Calculated properties

Calculations on a Ga atom (neighbours O at 1.77, 1.77 and 1.80 Å; nearest metal In at 3.17 Å; 2.23 Å from the defect) at an O vacancy (charge +2; the missing O was bonded to 2 In, 1 Ga and 1 Zn; nearest metals Ga at 2.2 Å, In at 2.3 Å, In at 2.6 Å, Zn at 3.7 Å and Zn at 3.7 Å) in low-density a-InGaZnO4 (ρ = 5.53 g/cm³) with HSE06 ΔSCF on r2SCAN geometries (remark: not checked against measurements; a learned potential made the glass; includes a lasting rearrangement of the glass; without the cell's charged background, about 0.2 eV higher per unit of positive charge) yield a ΔBE(Ga 2p) relative to the Ga mean in the defect-free film of 1.04 eV.